Q: What does SevenNet-0 (machine-learned potential) give for tetragonal InY3PN3 (P4/mmm)?
A: The G_H is 65.66 GPa, the Hill-averaged Young's modulus is 165.2 GPa, the ω_max(Γ) of the simulation cell is 377.7 cm⁻¹, the Poisson's ratio (Hill) is 0.258, the speed of sound (longitudinal, polycrystalline) is 5.988 km/s and the S-wave velocity of the polycrystalline material is 3.422 km/s.